First-principles data

| Compound | System | Method | Remark | Result |
|---|---|---|---|---|
| Si(111) with one H on each top Si atom | etch step (*Si)GeBr3 + Br(g) → *Si• + GeBr4(g) (Br• breaking the last Ge-Si back bond, from the Ge side), 1.15 nm² cell | HSE06-D3(BJ)//r2SCAN+rVV10 with a ωB97M-V cluster correction | r2SCAN+rVV10 missed its lab check on barriers; a barrierless path may exist; semilocal DFT tends to lower or remove radicals' barriers; the saddle covers only a later part of the step | energy barrier from the adsorbed state 0.55 eV; overall barrier height with desorption, max(E_j − E_i) for state j after state i 0.55 eV |
| amorphous SiO₂ after drying, with exposed, strained Si and a free OH coverage of 1.4 per nm² | reaction SiHCl3 → SiHCl2* + Cl* (opening one of the surface's Si-O bonds), 1.45 nm² cell | optB88-vdW//r2SCAN+rVV10 | r2SCAN+rVV10 missed its lab check on barriers; one patch of a glass that a learned potential made; the slab has a lower form | reaction barrier from the adsorbed state 0.44 eV; TS energy relative to separated reactants -0.29 eV |
| H-covered Si(001)-2×1 with rebonded SB steps | reaction H* + H* → H2(g) (recombinative desorption) at two neighbouring rebonded atoms at a step's foot (Ge-H and Ge-H), 4.73 nm² cell | r2SCAN+rVV10 | this method missed its lab check on barriers | activation barrier 1.66 eV; reverse barrier from the adsorbed products 0.02 eV; overall kinetic barrier for reaction and desorption (largest cumulative climb between any state and a later one) 1.69 eV |
| a-Si₃N₄ surface bearing 4.3 NH₂ groups and 4.3 NH groups per nm² | reaction Co(CO)3(NO) → Co(CO)2(NO)* + CO, 1.16 nm² cell | optB88-vdW//r2SCAN+rVV10 | r2SCAN+rVV10 missed its lab check on barriers; its edge-sharing tetrahedra may be unusually reactive; one patch of a glass that a learned potential made; the adsorbed and transition states count from slightly different forms of the surface; the slab has a lower form | reaction barrier from the adsorbed state 1.00 eV |